DFT results

| Formula | Case | Method | Remark | ΔE‡_elec(gas) contribution to ΔG‡ (25 °C) [kJ/mol] | Implicit solvation contribution to the free energy barrier at 25 °C [kJ/mol] | Zero-point energy contribution to the Gibbs free energy of activation at 25 °C [kJ/mol] | Thermal enthalpy correction to ΔG‡ (excluding ZPE) at 25 °C [kJ/mol] | Entropic component of the activation free energy (−TΔS, 25 °C) [kJ/mol] |
|---|---|---|---|---|---|---|---|---|
| ZrF$_{3}$-NHZr(OH)$_{3}$ + H2O reaction (aq, Zr–N cleavage, cluster model of oxidized Zr nitride surface) | hydrolytic cleavage in neat water with 3 additional explicit waters | ωB97M-V/SMD//B3LYP-D4 | this method missed its lab check; the metal has fewer neighbors than in many solids, so may react far more easily than its film; the metal may hold too few waters; ωB97M-V's barriers on metals are below measured ones; forms with a further bridge, which can be much lower, were left out | 60.8 | 5.0 | -6.7 | 0.5 | -1.4 |
| aqueous acid (H$_{3}$O⁺) hydrolysis of the Ge-H bond in GeH(SiH$_{3}$)$_{2}$-H as a cluster model of SiGe | 1 M etchant, +3 explicit H2O, direct reaction, no adduct formed | ωB97M-V/SMD//B3LYP-D4 | this method missed its lab check; ωB97M-V's barriers for Ge and SiGe are far above those from measured etch rates | 65.2 | 27.5 | 2.5 | -0.9 | 53.9 |
| aqueous cleavage of the Si-N bond of Si(OSi(OH)3)(OH)2-NHSiH3 (a cluster model of nitride with silica on it) by two HF | 1 M pre-complexed etchant, +3 explicit H2O, associative route | ωB97M-V/SMD//B3LYP-D4 | this method missed its lab check; ωB97M-V's Si-N barriers are far below those from measured etch rates | -40.7 | -7.4 | 16.6 | -3.3 | 64.6 |